First-principles data

We ran DFT-PBEsol on a neutral At-on-Te antisite defect (AtTe) in tetragonal Rb2TeAt6 (space group I4/m, #87) (36-atom cell) (remark: doubtful: the moment doesn't fit the electron count, so bands are partly filled on this k-mesh) and found that its computed width of the largest electronic gap close to EF is 0.448 eV and its computed ε(lowest unoccupied) − ε(highest occupied) is 0.000 eV.

We ran r²SCAN+D4 on a substitutional P impurity at the N site (PN) (site 1 of 3) in a sheet of copper(II) tetracyanoborate (1 in 8) and found that its net spin magnetisation per cell is 1 μ_B and its highest spin magnetic moment among all atomic sites is 0.753 μ_B.

We ran DFT (r2SCAN) on hexagonal Co-Pt compound CoPt5 (space group P-62m, #189) and found that its density of states N(E) averaged over approximately EF ± 0.4 eV is 1.121 states/eV per atom, its electron spin polarization in an energy window around EF is -40.48 % and its highest spin magnetic moment among all atomic sites is 2.377 μ_B.

We ran DFT (r2SCAN) on a substitutional Cd impurity at the Ag site (CdAg) in rhombohedral Sr2AgO2Br (space group R-3m, #166) (1 in 4) and found that its lattice parameter a is 4.008 Å, its c is 30.29 Å, its doped-site bond distance d_avg, averaged over the 2 nearest neighbours is 2.136 Å and its relative variation of the volume per atom is 0.999 %.

When a (100) film of Pb4CdTe5 (about 8 Å thick ({322} on the underlying cubic axes), with Se for the outermost Te) is calculated with PBEsol+D3(BJ), the computed E_gap is 0.49 eV.

We ran DFT (LDA) on the (100) tetragonal AgBiSTe surface (space group P4/nmm, #129) (9.4 Å film) (remark: doubtful: it includes the strain energy of another functional's geometry) and found that its E_surf is 0.25 J/m2.

When a neutral La-site vacancy (VLa) (next to 5 Al, 4 Au and 2 La) in monoclinic La-Au-Al compound La3AuAl3 (space group C2/m, #12) (42-atom cell) is calculated with DFT-PBEsol, the density of states N(E) averaged over approximately EF ± 0.4 eV is 0.730 states/eV per atom.

We ran hybrid DFT (HSE06) on a substitutional Au impurity at the Rh site (AuRh) (10-fold site) in hexagonal Y-Rh-Ga compound YRh4Ga6 (space group P-6m2, #187) (1 in 12) and found that its density of states N(E) averaged over approximately EF ± 0.4 eV is 0.303 states/eV per atom.